Computed values

transition state of the gas-phase ligand metathesis of GaH<sub>2</sub>F with SiH<sub>4</sub> yielding GaH<sub>3</sub> and SiH<sub>3</sub>F, singlet path / ωB97X-D3(BJ) / Si-F distance (forming bond): 1.84 Å / Si-F Mayer bond order (forming bond): 0.58
gas-phase metathesis of RhF<sub>6</sub> with SiH<sub>3</sub>N(CH<sub>3</sub>)<sub>2</sub> to form Rh(N(CH<sub>3</sub>)<sub>2</sub>)F<sub>5</sub> and SiH<sub>3</sub>F / ωB97X-D3(BJ) / Si-F distance (new bond in the second product): 1.61 Å / Si-F Mayer bond order (new bond in the second product): 1.06 / Hirshfeld charge on the Si in the second product: 0.43 e
the transition state of the gas-phase ligand exchange SiF4 + Si(CH3)3(N(CH3)2) → SiF3N(CH3)2 + SiF(CH3)3, singlet path / ωB97X-D3(BJ) / Si-F distance (forming bond): 1.84 Å / Si-F Mayer bond order (forming bond): 0.60